DFT results

| Crystal | Symmetry | System | Functional | Density of states within about 0.4 eV of the Fermi energy [states/eV per atom] |
|---|---|---|---|---|
| LaFeAl11 | P-1, no. 2 | neutral Al vacancy (V(Al)) (next to 8 Al and 1 Fe), 26-atom host supercell | GGA-PBEsol | 0.469 |